First-principles data

ferroelectric orthorhombic HfO2, Ta_Hf-Y_Hf, charge -1, spin 1/2, about C1 symmetry, nucleus: Ta with 7 O at 1.95 to 2.29 Å, part of the defect and with the most spin / r2SCAN on HSE06 geometries (remark: the electron may be partly the host's own) / Voronoi spin population of the atom 0.680 electrons